Calculated properties

hybrid DFT (HSE06) predicts that Nb$_4$TaHfN$_6$ (P$\bar{6}$m2, No. 187) has an enthalpy of formation of -1.31 eV per atom.